First-principles data

- Sc3Zn2Ga in P-3m1: r2SCAN meta-GGA lattice parameter a 4.710 Å, unit cell dimension c 5.778 Å
- Al4 Co3 Ir1 in P4/mmm, no. 123: DFT (PBEsol) lattice parameter a 4.061 Å, unit cell dimension c 5.744 Å